At the PBEsol on HSE06 geometries level, an As dangling bond (backed by one Al, one Ga and one In) (charge +1; 0.9 Å into the In0.5Ga0.5As from the interface; nearest its centre are As at 0.0 Å, As at 2.5 Å and Ga at 2.6 Å) in a stack of Al2O3 on In0.5Ga0.5As(001) (As-term.) (remark: atoms' shifts narrowly missed their lab check; one small model of the interface; the alloy is an ordered stand-in; atoms move off their sites; the defect has rebonded away from its first site) shows an initial-state As 3d binding-energy shift caused by the defect (one atom 4.0 Å from the defect's centre, the highest in value of 3 sorts there) of 0.21 eV, an initial-state O 1s binding-energy shift caused by the defect (one atom 4.0 Å from the defect's centre) of 0.16 eV, an initial-state Al 2p binding-energy shift caused by the defect (one atom 4.1 Å from the defect's centre, the lower in value of 2 sorts there) of 0.11 eV and an initial-state Al 2p binding-energy shift caused by the defect (one atom 4.1 Å from the defect's centre, the higher in value of 2 sorts there) of 0.28 eV.